Computed values

We ran r2SCAN+rVV10 on BaCaCuAl in R3m and found that its layer strain when freed is 2.2 %, its layer spacing in the crystal is 7.99 Å and its shortest contact between layers is 4.50 Å.